First-principles data

At the HSE06 level, Mg on Ti's site in tetragonal SrTiO3 (space group I4/mcm) (charge -1, spin 1/2, about C1 symmetry, nucleus: O with 2 Ti at 1.90 to 2.06 Å and 4 Sr at 2.75 to 2.79 Å, 5.18 Å from the atom with the most spin) (remark: this charge is never the stable one; some of the distortion may be the host's own) shows a smallest-magnitude principal value of the ¹⁷O hyperfine tensor of 0.70 MHz, a ¹⁷O HFC principal value A_ii (second largest in magnitude) of 0.80 MHz, a ¹⁷O HFC principal value A_ii (greatest in magnitude) of -17.9 MHz and a core correction A_1c to the ¹⁷O Fermi-contact hyperfine coupling of 5.39 MHz.
At the HSE06 level, a carbon substitutional on oxygen (C(O)) in HZO (space group Pc, No. 7) (polar orthorhombic phase, Hf and Zr in alternate (001) planes, charge +1, spin 1/2, on the O site with 2 Hf and 2 Zr at a mean 2.19 Å, about C1 symmetry, nucleus: O with 2 Zr at 2.04 to 2.27 Å and 1 Hf at 2.08 Å, 2.57 Å from the atom with the most spin) (remark: this charge is never the stable one) shows a smallest-magnitude principal value of the ¹⁷O hyperfine tensor of -13.1 MHz, a ¹⁷O HFC principal value A_ii (second largest in magnitude) of -13.4 MHz, a ¹⁷O HFC principal value A_ii (greatest in magnitude) of -31.7 MHz and a core correction A_1c to the ¹⁷O Fermi-contact hyperfine coupling of 4.59 MHz.
According to HSE06, a carbon–nitrogen defect pair (C(O)–N(O)) in alpha-alumina (space group R-3c, No. 167) (charge +2, spin 1/2, about C1 symmetry, nucleus: O with 4 Al at 1.84 to 1.96 Å, 2.64 Å from the atom with the most spin) has a smallest-magnitude principal value of the ¹⁷O hyperfine tensor of -6.80 MHz, a ¹⁷O HFC principal value A_ii (second largest in magnitude) of -6.95 MHz, a ¹⁷O HFC principal value A_ii (greatest in magnitude) of -19.7 MHz and a core correction A_1c to the ¹⁷O Fermi-contact hyperfine coupling of 3.13 MHz.
At the HSE06 level, a hafnium–oxygen defect pair (Hf(In)–O(i)) in IGZO (space group P2/m, No. 10) (Ga and Zn ordered in rows, charge +2, spin 1/2, on the In site with 6 O at a mean 2.19 Å, about Cs symmetry, nucleus: O with 1 Zn at 2.00 Å and 3 In at 2.14 to 2.18 Å, 3.95 Å from the atom with the most spin, mean of 2 alike) shows a smallest-magnitude principal value of the ¹⁷O hyperfine tensor of 0.06 MHz, a ¹⁷O HFC principal value A_ii (second largest in magnitude) of 0.16 MHz, a ¹⁷O HFC principal value A_ii (greatest in magnitude) of -9.60 MHz and a core correction A_1c to the ¹⁷O Fermi-contact hyperfine coupling of 2.62 MHz.
At the HSE06 level, an arsenic–nitrogen defect pair (As(Si)–N(O)) in α-quartz silica (charge -1, spin 1/2, about C1 symmetry, nucleus: O with 1 Si at 1.60 Å and 1 As at 1.86 Å, 1.86 Å from the atom with the most spin) (remark: this charge is never the stable one) shows a smallest-magnitude principal value of the ¹⁷O hyperfine tensor of -76.1 MHz, a ¹⁷O HFC principal value A_ii (second largest in magnitude) of -76.6 MHz, a ¹⁷O HFC principal value A_ii (greatest in magnitude) of -178 MHz and a core correction A_1c to the ¹⁷O Fermi-contact hyperfine coupling of 27.1 MHz.
At the HSE06 level, a nickel substitutional on hafnium (Ni(Hf)) in baddeleyite-type hafnium oxide (charge -1, spin 1/2, about C1 symmetry, nucleus: O with 2 Hf at 2.01 to 2.08 Å and 1 Ni at 2.14 Å, 2.14 Å from the atom with the most spin) (remark: the ground state is unsure) shows a smallest-magnitude principal value of the ¹⁷O hyperfine tensor of -43.9 MHz, a ¹⁷O HFC principal value A_ii (second largest in magnitude) of -44.3 MHz, a ¹⁷O HFC principal value A_ii (greatest in magnitude) of -79.7 MHz and a core correction A_1c to the ¹⁷O Fermi-contact hyperfine coupling of 8.87 MHz.
At the HSE06 level, a vacant magnesium site (Va(Mg)) in magnesium oxide (charge +1, spin 3/2, about C2v symmetry, nucleus: O with 5 Mg at 2.12 to 2.23 Å, with the most spin, mean of 2 alike) (remark: HSE06, which gave the structure, may spread the hole too far) shows a smallest-magnitude principal value of the ¹⁷O hyperfine tensor of 22.5 MHz, a ¹⁷O HFC principal value A_ii (second largest in magnitude) of 23.5 MHz, a ¹⁷O HFC principal value A_ii (greatest in magnitude) of -91.6 MHz and a core correction A_1c to the ¹⁷O Fermi-contact hyperfine coupling of 32.4 MHz.
At the HSE06 level, a fluorine–vacancy defect pair (F(O)–Va(Sn)) in rutile tin dioxide (space group P4_2/mnm, No. 136) (charge -2, spin 1/2, about C1 symmetry, nucleus: O with 3 Sn at 2.07 to 2.08 Å, 2.63 Å from the atom with the most spin) shows a smallest-magnitude principal value of the ¹⁷O hyperfine tensor of -1.09 MHz, a ¹⁷O HFC principal value A_ii (second largest in magnitude) of -1.76 MHz, a ¹⁷O HFC principal value A_ii (greatest in magnitude) of -35.6 MHz and a core correction A_1c to the ¹⁷O Fermi-contact hyperfine coupling of 9.27 MHz.
According to HSE06, interstitial oxygen (O(i)) in zinc oxide (charge +1, spin 1/2, about C1 symmetry, nucleus: O with 4 Zn at 1.92 to 1.99 Å, 2.82 Å from the atom with the most spin, mean of 2 alike) has a smallest-magnitude principal value of the ¹⁷O hyperfine tensor of -2.12 MHz, a ¹⁷O HFC principal value A_ii (second largest in magnitude) of -2.16 MHz, a ¹⁷O HFC principal value A_ii (greatest in magnitude) of -14.8 MHz and a core correction A_1c to the ¹⁷O Fermi-contact hyperfine coupling of 3.45 MHz.
According to HSE06, a nitrogen–nitrogen defect pair (N(O)–N(O)) in beta-gallium oxide (space group C2/m, No. 12) (charge -1, spin 1/2, on the O site with 3 Ga at a mean 1.87 Å and the O site with 3 Ga at a mean 1.87 Å, about C2h symmetry, nucleus: O with 3 Ga at 1.84 to 1.95 Å, 3.15 Å from the atom with the most spin, mean of 2 alike) (remark: this charge is never the stable one) has a smallest-magnitude principal value of the ¹⁷O hyperfine tensor of -0.13 MHz, a ¹⁷O HFC principal value A_ii (second largest in magnitude) of -0.14 MHz, a ¹⁷O HFC principal value A_ii (greatest in magnitude) of -4.71 MHz and a core correction A_1c to the ¹⁷O Fermi-contact hyperfine coupling of 1.14 MHz.
According to HSE06, an iron substitutional on titanium (Fe(Ti)) in anatase (titanium dioxide) (charge +2, spin 2, about Cs symmetry, nucleus: O with 1 Fe at 1.83 Å and 2 Ti at 2.04 to 2.06 Å, 1.83 Å from the atom with the most spin, mean of 2 alike) (remark: a lower, rearranged state exists) has a smallest-magnitude principal value of the ¹⁷O hyperfine tensor of 3.83 MHz, a ¹⁷O HFC principal value A_ii (second largest in magnitude) of -6.56 MHz, a ¹⁷O HFC principal value A_ii (greatest in magnitude) of -20.8 MHz and a core correction A_1c to the ¹⁷O Fermi-contact hyperfine coupling of 4.65 MHz.
According to HSE06, B on C's site next to interstitial O in 4H-SiC (space group P63mc) (4H polytype, charge +2, spin 1/2, on the quasi-cubic site of C, about Cs symmetry, nucleus: O with 1 B at 1.32 Å and 2 Si at 1.80 to 1.83 Å, part of the defect, 1.32 Å from the atom with the most spin) has a smallest-magnitude principal value of the ¹⁷O hyperfine tensor of 7.27 MHz, a ¹⁷O HFC principal value A_ii (second largest in magnitude) of 8.45 MHz, a ¹⁷O HFC principal value A_ii (greatest in magnitude) of -60.0 MHz and a core correction A_1c to the ¹⁷O Fermi-contact hyperfine coupling of 19.1 MHz.
At the HSE06 level, a vacancy–vacancy defect pair (Va(O)–Va(Si)) in hafnium silicate (space group I4_1/amd, No. 141) (charge -3, spin 1/2, about Cs symmetry, nucleus: O with 1 Si at 1.63 Å and 2 Hf at 2.19 Å, 2.19 Å from the atom with the most spin) shows a smallest-magnitude principal value of the ¹⁷O hyperfine tensor of -12.0 MHz, a ¹⁷O HFC principal value A_ii (second largest in magnitude) of -13.1 MHz, a ¹⁷O HFC principal value A_ii (greatest in magnitude) of -19.0 MHz and a core correction A_1c to the ¹⁷O Fermi-contact hyperfine coupling of -0.47 MHz.
According to HSE06, an aluminum substitutional on lanthanum (Al(La)) in hexagonal lanthanum oxide (charge +1, spin 1/2, about Cs symmetry, nucleus: O with 4 La at 2.38 to 2.44 Å, 2.96 Å from the atom with the most spin, mean of 2 alike) has a smallest-magnitude principal value of the ¹⁷O hyperfine tensor of 1.17 MHz, a ¹⁷O HFC principal value A_ii (second largest in magnitude) of 1.28 MHz, a ¹⁷O HFC principal value A_ii (greatest in magnitude) of -8.79 MHz and a core correction A_1c to the ¹⁷O Fermi-contact hyperfine coupling of 2.66 MHz.
At the HSE06 level, an oxygen–oxygen defect pair (O(i)–O(i)) in monoclinic zirconia (space group P2_1/c, No. 14) (charge +1, spin 1/2, about C1 symmetry, nucleus: O with 1 O at 1.36 Å and 3 Zr at 2.22 to 2.83 Å, part of the defect and with the most spin) shows a smallest-magnitude principal value of the ¹⁷O hyperfine tensor of 57.5 MHz, a ¹⁷O HFC principal value A_ii (second largest in magnitude) of 59.3 MHz, a ¹⁷O HFC principal value A_ii (greatest in magnitude) of -259 MHz and a core correction A_1c to the ¹⁷O Fermi-contact hyperfine coupling of 91.4 MHz.
At the HSE06 level, a zinc substitutional on silicon (Zn(Si)) in sinoite (disilicon dinitride oxide) (charge +1, spin 3/2, about C1 symmetry, nucleus: O with 2 Si at 1.61 to 1.64 Å, 3.57 Å from the atom with the most spin) (remark: not fully relaxed) shows a smallest-magnitude principal value of the ¹⁷O hyperfine tensor of -3.19 MHz, a ¹⁷O HFC principal value A_ii (second largest in magnitude) of -3.46 MHz, a ¹⁷O HFC principal value A_ii (greatest in magnitude) of -7.90 MHz and a core correction A_1c to the ¹⁷O Fermi-contact hyperfine coupling of 1.17 MHz.